Relaxed structures from a DFT study of F on O's site next to F on O's site in Al2O3 (C2/m); on the O site with 3 Al at a mean 1.83 Å and the O site with 3 Al at a mean 1.79 Å

They can include metastable forms, forms that only their symmetry keeps from distorting, and reference structures, such as a clean host or a free molecule. Many lattices were held, and may come from another functional. Learned potentials proposed many of the starting structures, and made any amorphous part.

A supercell with the defect (76 Al, 2 F and 112 O atoms, charge +1, net moment 1 μB), relaxed in HSE06:
190
Lattice="1.3533 11.64 -5.4554 -10.4556 5.82 -5.4297 3.1978 7.275 10.8979" pbc="T T T"
Al -8.413 14.548 -9.27
Al -8.435 17.463 -9.265
O -8.009 11.617 -7.561
O -8.02 14.544 -7.561
O -8.039 17.463 -7.557
Al -5.211 13.039 -7.053
Al -5.214 15.98 -7.044
O -4.291 14.512 -6.761
Al -8.373 10.181 -6.403
Al -8.333 13.087 -6.428
Al -2.453 14.532 -6.444
Al -8.333 15.998 -6.427
O -6.546 10.189 -5.76
O -0.607 11.631 -5.818
O -6.505 13.081 -5.801
O -6.507 16.004 -5.798
O -6.511 18.919 -5.793
O -2.555 10.162 -5.082
O -8.511 11.641 -5.061
O -2.609 13.07 -5.085
O -8.493 14.547 -5.067
O -2.598 15.995 -5.08
O -8.525 8.729 -5.046
Al -0.765 13.088 -4.469
Al -6.669 5.821 -4.412
Al -6.696 8.73 -4.399
Al -0.727 10.194 -4.436
Al -6.666 11.638 -4.434
Al -6.663 14.548 -4.441
Al -6.663 17.461 -4.435
Al -6.658 20.372 -4.437
O -4.817 8.718 -4.177
O 1.101 10.182 -4.122
O -4.816 11.633 -4.12
O 1.073 13.09 -4.125
O -4.823 14.549 -4.109
O -4.819 17.462 -4.113
Al -3.88 10.175 -3.856
Al -3.867 7.273 -3.841
Al -3.891 13.092 -3.827
Al -3.886 16.004 -3.829
O -6.965 4.362 -3.299
O -6.984 7.273 -3.271
O -1.043 8.724 -3.321
O -6.976 10.185 -3.285
O -1.063 11.639 -3.322
O -6.973 13.093 -3.303
O -1.075 14.545 -3.322
O -6.977 16.006 -3.303
O -6.97 18.919 -3.3
O -6.956 21.828 -3.3
O -3.492 4.348 -2.123
O -3.483 7.269 -2.134
O -3.491 10.17 -2.145
O -3.485 13.094 -2.117
O -3.49 16 -2.115
O -3.473 18.926 -2.142
Al -0.637 17.482 -1.652
Al -0.667 5.817 -1.609
Al -6.565 7.263 -1.574
Al -0.651 8.721 -1.611
Al -6.569 10.179 -1.583
Al -0.636 11.63 -1.632
Al -6.578 13.093 -1.597
Al -0.66 14.553 -1.622
Al -6.575 16.006 -1.599
Al -6.565 18.918 -1.595
Al -6.493 21.832 -1.612
O 0.257 4.36 -1.318
O -5.634 5.802 -1.305
O 0.28 7.264 -1.327
O -5.629 8.724 -1.31
O 0.283 10.176 -1.325
O -5.637 11.64 -1.306
O 0.265 13.097 -1.311
O -5.643 14.548 -1.302
O 0.257 16.013 -1.302
O -5.632 17.458 -1.311
O -5.607 20.361 -1.315
Al -3.794 5.809 -0.994
Al -3.789 8.719 -0.999
Al -3.805 11.618 -1.016
Al 2.116 13.095 -0.993
Al -3.812 14.546 -0.987
Al -3.802 17.485 -1.025
Al -3.776 20.38 -1
O -1.971 2.896 -0.368
O -1.964 5.815 -0.373
O -1.954 8.727 -0.372
O -1.948 11.623 -0.402
O -7.872 13.095 -0.352
O -1.948 17.475 -0.427
O -7.866 10.188 -0.345
O -1.944 14.555 -0.336
O -3.944 7.276 0.363
O -3.936 10.191 0.364
O 1.956 11.647 0.37
O -3.924 13.1 0.386
O 1.955 14.558 0.372
O -3.923 15.979 0.401
O -3.933 18.916 0.353
O -3.932 21.83 0.37
Al -2.084 16.115 0.844
Al -2.076 12.988 0.875
Al -2.122 4.36 0.988
Al -2.113 7.272 0.987
Al -2.109 10.158 0.997
Al -8.019 11.642 1.013
Al -2.099 18.963 0.969
O -0.286 4.368 1.33
O -0.274 7.281 1.32
O -6.168 8.737 1.33
O -0.269 10.188 1.315
O -6.17 11.644 1.334
O -0.285 13.108 1.327
O -6.177 14.549 1.33
O -6.166 17.464 1.33
O -0.264 18.908 1.309
O -6.144 20.361 1.346
O -0.317 15.988 1.383
Al 0.64 2.911 1.626
Al 0.655 5.823 1.612
Al -5.235 7.28 1.61
Al 0.669 8.732 1.606
Al -5.229 10.19 1.615
Al 0.663 11.643 1.61
Al -5.241 13.096 1.624
Al 0.679 14.547 1.616
Al -5.252 16.006 1.631
Al 0.663 17.455 1.618
Al -5.21 18.907 1.624
O -2.418 17.482 2.039
O -2.423 5.82 2.116
O -2.423 8.73 2.131
O -2.4 11.65 2.111
F -2.44 14.446 2.103
O -2.413 20.372 2.132
O 1.048 2.915 3.33
O 1.049 5.826 3.322
O 1.061 8.75 3.317
O -4.826 10.2 3.324
O 1.031 11.677 3.322
O -4.794 13.126 3.327
O 1.104 14.568 3.318
O -4.868 15.997 3.345
O 1.103 17.44 3.316
O 1.035 20.339 3.323
Al -2.008 8.764 3.834
Al -2.014 11.705 3.831
Al -2.198 17.381 3.771
Al -2.153 14.675 3.912
O -1.08 7.301 4.122
O -1.091 10.233 4.121
O -6.957 11.665 4.133
O -1.14 13.232 4.086
O -7.004 14.547 4.144
O -1.139 18.795 4.101
F -0.843 16.016 4.233
Al 0.758 4.372 4.461
Al 0.756 7.29 4.451
Al 0.75 10.205 4.452
Al -5.122 11.656 4.47
Al 0.748 13.125 4.461
Al -5.183 14.551 4.498
Al 0.977 16.007 4.478
Al 0.729 18.885 4.455
O -3.3 8.741 5.084
O 2.585 10.2 5.074
O -3.3 11.658 5.091
O 2.602 13.101 5.082
O 2.689 16.005 5.091
O -3.362 14.531 5.179
O 0.594 5.809 5.825
O 0.601 8.74 5.813
O 0.591 11.666 5.807
O -5.309 13.089 5.837
O 0.644 14.565 5.815
Al 2.432 8.732 6.439
Al 2.441 11.644 6.434
Al -3.457 10.196 6.457
Al 2.479 14.531 6.468
O -1.619 10.182 6.775
O -1.614 13.099 6.772
Al -0.687 8.726 7.064
Al -0.69 11.638 7.068
O 2.125 7.277 7.574
O 2.125 10.189 7.571
O 2.136 13.088 7.581
Al 2.519 7.273 9.284
Al 2.519 10.183 9.281
